Formula, Symmetry, Method, Magnetic moment [Bohr magnetons per atom]
Hf3C2O, P-3m1, r2SCAN meta-GGA, 0.00
Ca2Ni3O8, C2/m, r²SCAN+rVV10, 0.00